DFT results

transition-state theory on HSE06-D3(BJ)//r²SCAN+rVV10 run on amorphous SiO2 surface with an OH density of 4.1 nm⁻², reaction O-H* + Hf(MeCp)2Me(OMe) → O-Hf(MeCp)2(OMe)* + CH4 (Hf(MeCp)2Me(OMe) = methoxo(methyl)bis(methylcyclopentadienyl)hafnium), 1.45 nm² slab cell, gas phase at 10 Pa (remark: r2SCAN+rVV10 missed its lab check on sticking probabilities; a lower path may exist; one patch of a glass that a learned potential made; the reference surface relaxed to a lower form; the slab has a lower form; with estimated vibrations) finished: Arrhenius activation energy for reaction from the adsorbed state (250 °C) = 0.83 eV, log10 of the rate constant from the adsorbed state in s⁻¹ at 250 °C = 4.3, log10(k_−1/s⁻¹) for the reverse step at 250 °C = -6.1, log10 of the reaction probability per surface collision at 250 °C = -0.4
transition-state theory on HSE06-D3(BJ)//r²SCAN+rVV10 run on adsorbate-free Ge(100) with p(2×2) dimer buckling, reaction GeCl4 → GeCl3* + Cl*, 1.28 nm² slab cell, gas phase at 10 Pa (remark: r2SCAN+rVV10 missed its lab check on sticking probabilities; a lower path may exist) finished: Arrhenius activation energy for reaction from the adsorbed state (250 °C) = 0.26 eV, log10 of the rate constant from the adsorbed state in s⁻¹ at 250 °C = 9.7, log10(k_−1/s⁻¹) for the reverse step at 250 °C = -9.8, log10 of the reaction probability per surface collision at 250 °C = -0.8
transition-state theory on optB88-vdW//r²SCAN+rVV10 run on amorphous Al2O3 surface with an OH density of 7.2 nm⁻², reaction O-H* + MoO2Cl2 → O-MoO2Cl* + HCl at a full inhibitor layer of butylamine (bound by BuNH2 + OH* → C4H10N* + H2O; 3.6 per nm²), less one molecule per cell,, 1.11 nm² slab cell, gas phase at 10 Pa (remark: not checked against measurements; an unconfirmed saddle; one patch of a glass that a learned potential made; the slab has a lower form; with estimated vibrations) finished: Arrhenius activation energy for reaction from the adsorbed state (400 °C) = 0.70 eV, log10 of the rate constant from the adsorbed state in s⁻¹ at 400 °C = 8.0, log10(k_−1/s⁻¹) for the reverse step at 400 °C = 8.9, log10 of the reaction probability per surface collision at 400 °C = -0.8
transition-state theory on r²SCAN+rVV10 run on clean molybdenum (110) surface, reaction MoCp2H2 → C10H11Mo* + H* (by C-H scission; MoCp2H2 = bis(cyclopentadienyl)dihydridomolybdenum) at a full inhibitor layer of butanethiol (bound by BuSH → C4H9S* + ½ H2; 5.9 per nm²), less one molecule per cell,, 1.54 nm² slab cell, gas phase at 10 Pa (remark: not checked against measurements; from a constrained structure, not a true saddle; the inhibitors move aside, over an unknown barrier; the top may be a constrained point on the way into the layer; with estimated vibrations) finished: Arrhenius activation energy for reaction from the adsorbed state (250 °C) = 1.14 eV, log10(ν / s⁻¹) of the reaction out of the adsorbed state at 250 °C = 12.1, log10 of the rate constant from the adsorbed state in s⁻¹ at 250 °C = 1.1, log10(k_−1/s⁻¹) for the reverse step at 250 °C = 6.6, log10 of the reaction probability per surface collision at 250 °C = -12.3
transition-state theory on HSE06-D3(BJ)//r²SCAN+rVV10 run on amorphous HfO2 surface with an OH density of 6.7 nm⁻², reaction O-H* + PH3 → O-PH2* + H2, 1.19 nm² slab cell, gas phase at 10 Pa (remark: r2SCAN+rVV10 missed its lab check on sticking probabilities; a lower path may exist; one patch of a glass that a learned potential made; with estimated vibrations) finished: Arrhenius activation energy for reaction from the adsorbed state (250 °C) = 2.40 eV, log10 of the rate constant from the adsorbed state in s⁻¹ at 250 °C = -11.6, log10(k_−1/s⁻¹) for the reverse step at 250 °C = -3.9, log10 of the reaction probability per surface collision at 250 °C = -20.9
transition-state theory on r²SCAN+rVV10 run on clean ruthenium (0001) surface, reaction AlMe3 → C3H8Al* + H* (by C-H scission; AlMe3 = trimethylaluminium) at a full inhibitor layer of aniline (bound by aniline → C6H6N* + ½ H2; 1.9 per nm²), 1.57 nm² slab cell, gas phase at 10 Pa (remark: not checked against measurements; an unconfirmed saddle; other bonds change too; with estimated vibrations) finished: Arrhenius activation energy for reaction from the adsorbed state (250 °C) = 0.28 eV, log10(ν / s⁻¹) of the reaction out of the adsorbed state at 250 °C = 13.1, log10 of the rate constant from the adsorbed state in s⁻¹ at 250 °C = 10.4, log10(k_−1/s⁻¹) for the reverse step at 250 °C = 6.4, log10 of the reaction probability per surface collision at 250 °C = 0.0
transition-state theory on optB88-vdW//r²SCAN+rVV10 run on clean tungsten (110) surface, reaction Mo(NMe2)4 → Mo(NMe2)3* + NMe2* (Mo(NMe2)4 = tetrakis(dimethylamido)molybdenum) at a full inhibitor layer of aniline (bound by aniline → C6H6N* + ½ H2; 2.0 per nm²), less one molecule per cell,, 1.48 nm² slab cell, gas phase at 10 Pa (remark: not checked against measurements; with estimated vibrations) finished: Arrhenius activation energy for reaction from the adsorbed state (250 °C) = 0.10 eV, log10 of the rate constant from the adsorbed state in s⁻¹ at 250 °C = 12.1, log10(k_−1/s⁻¹) for the reverse step at 250 °C = 5.6, log10 of the reaction probability per surface collision at 250 °C = 0.0
transition-state theory on r²SCAN+rVV10 run on clean copper (111) surface, reaction Hf(OiPr)4 → C12H27HfO4* + H* (by C-H scission; Hf(OiPr)4 = tetraisopropoxohafnium) at a full inhibitor layer of butanethiol (bound by BuSH → C4H9S* + ½ H2; 6.1 per nm²), less one molecule per cell,, 1.48 nm² slab cell, gas phase at 10 Pa (remark: not checked against measurements; an unconfirmed saddle; with estimated vibrations) finished: Arrhenius activation energy for reaction from the adsorbed state (250 °C) = 1.93 eV, log10(ν / s⁻¹) of the reaction out of the adsorbed state at 250 °C = 11.9, log10 of the rate constant from the adsorbed state in s⁻¹ at 250 °C = -6.7, log10 of the reaction probability per surface collision at 250 °C = -18.9
transition-state theory on rev-vdW-DF2//r²SCAN+rVV10 run on bare C54 TiSi2(001) surface, reaction MoCl5 → MoCl4* + Cl* at a full inhibitor layer of acetylacetone (enol) (bound by Hacac → C5H7O2* + H*; 2.6 per nm²), less one molecule per cell,, 1.57 nm² slab cell, gas phase at 10 Pa (remark: not checked against measurements; from a constrained structure, not a true saddle; the inhibitors move aside, over an unknown barrier; the slab has a lower form; with estimated vibrations) finished: Arrhenius activation energy for reaction from the adsorbed state (400 °C) = 0.30 eV, log10 of the rate constant from the adsorbed state in s⁻¹ at 400 °C = 11.0, log10 of the site-normalized forward reaction rate in s⁻¹ at 400 °C, treating the reaction as irreversible = 4.1
transition-state theory on r²SCAN+rVV10 run on amorphous Ta2O5 with 4.7 OH per nm², reaction C5H7O2* + H2 → Hacac + H* at a full inhibitor layer of acetylacetone (enol) (bound by Hacac + OH* → C5H7O2* + H2O; 3.1 per nm²), 1.27 nm² cell, gas at 10 Pa (remark: this method missed its lab check on layers' densities and losses; one patch of a glass that a learned potential made; the slab has a lower form) finished: Arrhenius activation energy for reaction from the adsorbed state (250 °C) = 1.12 eV, log10(ν / s⁻¹) of the reaction out of the adsorbed state at 250 °C = 10.3, log10 of the rate constant from the adsorbed state in s⁻¹ at 250 °C = -0.5, log10(k_−1/s⁻¹) for the reverse step at 250 °C = 13.0, EA (Arrhenius) for volatile product desorption at 250 °C = 1.10 eV, lg(A/s⁻¹), desorption of the gaseous product, T = 250 °C = 19.1
transition-state theory on optB88-vdW//r²SCAN+rVV10 run on Cu2O(100) slab with 5.6 bridge-bonded OH per nm² (native Cu oxide model), reaction O-H* + MoO2Br2 → O-MoO2Br* + HBr, 1.43 nm² slab cell, gas phase at 10 Pa (remark: r2SCAN+rVV10 missed its lab check on sticking probabilities; an electron probably moves on adsorption; its electronic state is in doubt; the path was followed in a higher electronic state) finished: Arrhenius activation energy for reaction from the adsorbed state (250 °C) = 0.54 eV, log10 of the rate constant from the adsorbed state in s⁻¹ at 250 °C = 7.8
transition-state theory on ωB97M-V//r²SCAN+rVV10 run on a-Si3N4 surface bearing 4.3 NH2 groups and 4.3 NH groups per nm², reaction [C2F3O2]* + Mo(CO)6 → [C2F3O2]Mo(CO)5* + CO at a full inhibitor layer of CF3COOH (bound by CF3COOH + NH2* → C2O2F3* + NH3; 3.4 per nm²), less one molecule per cell,, 1.16 nm² slab cell, gas phase at 10 Pa (remark: not checked against measurements; its edge-sharing tetrahedra may be unusually reactive; one patch of a glass that a learned potential made; the slab has a lower form; with estimated vibrations) finished: Arrhenius activation energy for reaction from the adsorbed state (250 °C) = 1.42 eV, log10 of the rate constant from the adsorbed state in s⁻¹ at 250 °C = -0.8, log10(k_−1/s⁻¹) for the reverse step at 250 °C = 7.7, EA (Arrhenius) for volatile product desorption at 250 °C = 0.16 eV, log10(k_des/s⁻¹) of the gaseous product at 250 °C = 12.9, log10 of the reaction probability per surface collision at 250 °C = -11.4